Computed values

At the LAK on r2SCAN geometries level, an O atom (bonded to 1 Ga and 2 Zn at 1.84 to 1.92 Å) in InGaZnO4 with an amorphous structure (quenched sample no. 3, free of defects) (remark: such values missed their lab check; a learned potential made the glass) shows a quadrupole coupling C_Q of ¹⁷O of 5.07 MHz.